Computed values

Na2CuRhCl6 in R3, rhombohedral by r²SCAN => field gradient Vzz (Cu) -0.72 ×10²¹ V/m², field gradient's asymmetry (Cu) 0.00, quadrupole coupling size (Cu) 3.82 MHz, highest NQR line (Cu) 1.91 MHz, field gradient Vzz (Rh) -0.54 ×10²¹ V/m², field gradient's asymmetry (Rh) 0.00
SrAu2Ga5 in Immm, orthorhombic by r²SCAN => nearest neighbours (Au–Ga) 2.55 Å, nearest neighbours (Sr–Au) 3.31 Å
Ba2Sn2Sb2P in C2/m, 119Sn Mössbauer spectrum by r2SCAN+rVV10 => isomer shift against CaSnO3 or SnO2 (Sn) 2.44 mm/s, quadrupole splitting (Sn) -0.40 mm/s, field gradient Vzz (Sn) 4.66 ×10²¹ V/m², field gradient's asymmetry (Sn) 0.39
LaPtAgSn2 in P4/nmm, tetragonal by r²SCAN => electrons per atom (filled shells, La 5d) 2.1, band centre from the Fermi level (filled shells, La 5d) -2.26 eV, electrons per atom (filled shells, La 4f) 0.2, band centre from the Fermi level (filled shells, La 4f) -1.56 eV, electrons per atom (filled shells, Pt 5d) 9.0, band centre from the Fermi level (filled shells, Pt 5d) -3.82 eV
W4Mo3Cr in P4/mmm, tetragonal by r²SCAN => permittivity at 633 nm (ε1) 3.2, permittivity at 633 nm (ε2) 23
IrAsBr2 in P3m1, trigonal by r2SCAN+rVV10 => mean Bader charge (Ir) 0.05 e, mean Bader charge (As) 0.59 e, mean Bader charge (Br) -0.32 e
CsK3As2O5 in Cm by r²SCAN => electron density of states mass 1.5 m_e, effective density of conduction states at 300 K 4.5e+19 per cm³, distance to the next conduction band 0.29 eV, hole mass 3.4 m_e, hole density of states mass 3.8 m_e, effective density of valence states at 300 K 1.9e+20 per cm³
LiSb4F13 in I-4, tetragonal by r2SCAN shifted to the HSE06 gap => refractive index at long wavelengths 1.68, electronic permittivity 2.82, refractive index at 589 nm 1.71, birefringence at long wavelengths 0.028, birefringence at 589 nm 0.031, Abbe number 38
La2Pd3AuSn4 in P-4m2, tetragonal by r²SCAN => unscreened plasma energy of free electrons 4.84 eV, least unscreened plasma energy over polarisations 4.25 eV, lowest plasmon 11.80 eV, plasmonic quality −ε1/ε2 at 633 nm 0.30, sunlight absorbed by an opaque piece 43 %, daylight through a 10 nm film 37 %
ZrRhPtZn in I-4m2 by r²SCAN => field gradient Vzz (Zn) -1.29 ×10²¹ V/m², field gradient's asymmetry (Zn) 0.00, quadrupole coupling size (Zn) 3.81 MHz, highest NQR line (Zn) 1.14 MHz
YHf2N3 in Immm by r²SCAN => states at the Fermi level per eV per atom of its element (Y 4d) 0.29, states at the Fermi level per eV per atom of its element (Hf 5d) 0.43, states at the Fermi level per eV per atom of its element (N 2p) 0.086
BaScB12 in Fm-3m, cubic by r²SCAN => interband ε2 (0.5 eV) 6.1, interband ε2 (0.75 eV) 17, interband ε2 (1 eV) 3.5, interband ε2 (1.25 eV) 1.5, interband ε2 (1.5 eV) 1.6, interband ε2 (2 eV) 6.7
CuC2O4·3H2O in Pcca, orthorhombic by r2SCAN+rVV10 shifted to the HSE06 gap => refractive index at 589 nm (along a) 1.72, refractive index at 589 nm (along b) 1.50, refractive index at 589 nm (along c) 1.51
CuCoMn4S8 in F-43m, cubic by r²SCAN => mean Bader charge (Cu) 0.63 e, mean Bader charge (Co) 0.88 e, mean Bader charge (Mn) 1.33 e, mean Bader charge (S) -0.86 e
C24H24O2S6 in P-1, triclinic by r2SCAN+rVV10 => bulk over shear modulus 2.57, longitudinal sound speed 3.47 km/s, transverse sound speed 1.76 km/s, mean sound speed 1.97 km/s, Debye temperature 268 K, minimum lattice thermal conductivity 0.81 W/(m K)
Ca3Np2PuN6 in C2/m, monoclinic by r²SCAN => nearest neighbours (Np–N) 2.33 Å, nearest neighbours (Pu–N) 2.40 Å, nearest neighbours (Ca–N) 2.56 Å